Computed values

At the r²SCAN+U level, Mg₂Sn₃O₈ (P6₃mc) shows an a-axis lattice thermal conductivity κ_lat at room temperature (r2SCAN+U, phonon BTE) of 14.23 W/m-K, a b-axis lattice thermal conductivity κ_l at room temperature from Boltzmann transport theory at the r²SCAN+U level of 14.23 W/m-K, a c-axis lattice thermal conductivity at room temperature from the Boltzmann transport equation with r2SCAN+U of 7.28 W/m-K, a lattice thermal conductivity along the most conductive direction at room temperature (BTE, r2SCAN+U) of 14.23 W/m-K, a mean free path at which the normalized cumulative κ_ph reaches 0.5 at room temperature in r²SCAN+U BTE calculations of 103.0 nm and an average lattice thermal conductivity of the isotopically pure crystal at room temperature (BTE, r2SCAN+U) of 12.17 W/m-K.
According to r²SCAN+U, Mg₃Nb₂O₈ (C2/c) has an a-axis lattice thermal conductivity κ_lat at room temperature (r2SCAN+U, phonon BTE) of 4.71 W/m-K, a b-axis lattice thermal conductivity κ_l at room temperature from Boltzmann transport theory at the r²SCAN+U level of 5.31 W/m-K, a c-axis lattice thermal conductivity at room temperature from the Boltzmann transport equation with r2SCAN+U of 6.76 W/m-K, a lattice thermal conductivity along the most conductive direction at room temperature (BTE, r2SCAN+U) of 6.85 W/m-K, a mean free path at which the normalized cumulative κ_ph reaches 0.5 at room temperature in r²SCAN+U BTE calculations of 33.3 nm and an average lattice thermal conductivity of the isotopically pure crystal at room temperature (BTE, r2SCAN+U) of 5.62 W/m-K.
According to r²SCAN+U, Ra₂CrNbO₆ (P6₃/mmc) (remark: without scattering by spins) has an a-axis lattice thermal conductivity κ_lat at room temperature (r2SCAN+U, phonon BTE) of 4.41 W/m-K, a b-axis lattice thermal conductivity κ_l at room temperature from Boltzmann transport theory at the r²SCAN+U level of 4.41 W/m-K, a c-axis lattice thermal conductivity at room temperature from the Boltzmann transport equation with r2SCAN+U of 4.73 W/m-K, a lattice thermal conductivity along the most conductive direction at room temperature (BTE, r2SCAN+U) of 4.73 W/m-K and an average lattice thermal conductivity of the isotopically pure crystal at room temperature (BTE, r2SCAN+U) of 4.54 W/m-K.
At the r²SCAN+U level, Mg₁₄FeVO₁₆ (Pmmm) (remark: without scattering by spins) shows an a-axis lattice thermal conductivity κ_lat at room temperature (r2SCAN+U, phonon BTE) of 21.59 W/m-K, a b-axis lattice thermal conductivity κ_l at room temperature from Boltzmann transport theory at the r²SCAN+U level of 24.57 W/m-K, a c-axis lattice thermal conductivity at room temperature from the Boltzmann transport equation with r2SCAN+U of 20.38 W/m-K, a lattice thermal conductivity along the most conductive direction at room temperature (BTE, r2SCAN+U) of 24.57 W/m-K and an average lattice thermal conductivity of the isotopically pure crystal at room temperature (BTE, r2SCAN+U) of 22.80 W/m-K.
At the r²SCAN+U level, SrZnFe(PO₄)₂ (P-1) (remark: without scattering by spins) shows an a-axis lattice thermal conductivity κ_lat at room temperature (r2SCAN+U, phonon BTE) of 2.52 W/m-K, a b-axis lattice thermal conductivity κ_l at room temperature from Boltzmann transport theory at the r²SCAN+U level of 2.31 W/m-K, a c-axis lattice thermal conductivity at room temperature from the Boltzmann transport equation with r2SCAN+U of 2.21 W/m-K, a lattice thermal conductivity along the most conductive direction at room temperature (BTE, r2SCAN+U) of 2.57 W/m-K and an average lattice thermal conductivity of the isotopically pure crystal at room temperature (BTE, r2SCAN+U) of 2.33 W/m-K.
According to r²SCAN+U, Li₂VF₆ (P4₂/mnm) (remark: without scattering by spins) has an a-axis lattice thermal conductivity κ_lat at room temperature (r2SCAN+U, phonon BTE) of 2.95 W/m-K, a b-axis lattice thermal conductivity κ_l at room temperature from Boltzmann transport theory at the r²SCAN+U level of 2.95 W/m-K, a c-axis lattice thermal conductivity at room temperature from the Boltzmann transport equation with r2SCAN+U of 2.41 W/m-K, a lattice thermal conductivity along the most conductive direction at room temperature (BTE, r2SCAN+U) of 2.95 W/m-K and an average lattice thermal conductivity of the isotopically pure crystal at room temperature (BTE, r2SCAN+U) of 2.77 W/m-K.
According to r²SCAN+U, Na₄Cu₃FeO₈ (R-3m) (remark: without scattering by spins) has an a-axis lattice thermal conductivity κ_lat at room temperature (r2SCAN+U, phonon BTE) of 17.46 W/m-K, a b-axis lattice thermal conductivity κ_l at room temperature from Boltzmann transport theory at the r²SCAN+U level of 17.46 W/m-K, a c-axis lattice thermal conductivity at room temperature from the Boltzmann transport equation with r2SCAN+U of 9.57 W/m-K, a lattice thermal conductivity along the most conductive direction at room temperature (BTE, r2SCAN+U) of 17.46 W/m-K and an average lattice thermal conductivity of the isotopically pure crystal at room temperature (BTE, r2SCAN+U) of 14.96 W/m-K.
According to r²SCAN+U, Ca₆MnAl(BO₃)₆ (P-1) (remark: without scattering by spins) has an a-axis lattice thermal conductivity κ_lat at room temperature (r2SCAN+U, phonon BTE) of 1.60 W/m-K, a b-axis lattice thermal conductivity κ_l at room temperature from Boltzmann transport theory at the r²SCAN+U level of 1.69 W/m-K, a c-axis lattice thermal conductivity at room temperature from the Boltzmann transport equation with r2SCAN+U of 1.62 W/m-K, a lattice thermal conductivity along the most conductive direction at room temperature (BTE, r2SCAN+U) of 2.15 W/m-K and an average lattice thermal conductivity of the isotopically pure crystal at room temperature (BTE, r2SCAN+U) of 1.75 W/m-K.
At the r²SCAN+U level, NiNb2O6 (Pbcn) (remark: without scattering by spins) shows an a-axis lattice thermal conductivity κ_lat at room temperature (r2SCAN+U, phonon BTE) of 5.59 W/m-K, a b-axis lattice thermal conductivity κ_l at room temperature from Boltzmann transport theory at the r²SCAN+U level of 5.74 W/m-K, a c-axis lattice thermal conductivity at room temperature from the Boltzmann transport equation with r2SCAN+U of 8.53 W/m-K, a lattice thermal conductivity along the most conductive direction at room temperature (BTE, r2SCAN+U) of 8.53 W/m-K and an average lattice thermal conductivity of the isotopically pure crystal at room temperature (BTE, r2SCAN+U) of 6.69 W/m-K.